Calculated properties

According to DFT-LDA, Zn₄Li₄As₃P in P4̄3m, #215 has a volume of 16.0 Å³/atom.
At the PET-MAD-S 1.6 (machine-learned potential) level, Al₂CS in R3m, #160 shows a volume of 15.9 Å³/atom.